* hydroxylated monoclinic HfO2(-111), with 2.3 terminal OH and 2.3 bridging OH per nm², Hf atom (in C12H15HfO; bonded to O and 10 C, and to O of the surface) of the adsorbed product of the step O-Hf(MeCp)2(OMe)* + H2O → O-Hf(MeCp)2(OH)* + MeOH (earlier: Hf(MeCp)2Me(OMe) binds at O-H and loses Me as CH4), coverage 0.76 per nm²: r2SCAN ΔSCF on r2SCAN+rVV10 geometries (remark: not checked against measurements; the product may have lower forms; less sure for a transition metal in a compound) core-level Hf 4f7/2 binding-energy shift (relative to Hf bonded to O and 11 C in gaseous Hf(MeCp)2Me(OMe)) 0.47 eV, initial-state part of the Hf 4f7/2 shift (relative to Hf bonded to O and 11 C in gaseous Hf(MeCp)2Me(OMe)) 1.35 eV, final-state (screening) part of the Hf 4f7/2 shift (relative to Hf bonded to O and 11 C in gaseous Hf(MeCp)2Me(OMe)) -0.88 eV
* a-SiO<sub>2</sub> functionalized with OH at 4.1 groups/nm², Hf atom (in C2H6HfO2; bonded to 2 O, and to 3 O of the surface) of the adsorbed product of the step O-H* + O-Hf(OMe)3* → (O)2Hf(OMe)2* + MeOH (earlier: Hf(OMe)4 monomer binds at O-H and loses OMe as MeOH), adsorbate coverage of 0.69 per nm²: HSE06 ΔSCF on r2SCAN+rVV10 geometries (remark: not checked against measurements; one small patch, and a learned potential made the glass; the surface is metastable, as it has a lower form; the product may have lower forms; less sure for a transition metal in a compound) core-level Hf 4f7/2 binding-energy shift (relative to Hf bonded to 4 O in gaseous Hf(OMe)4) 0.98 eV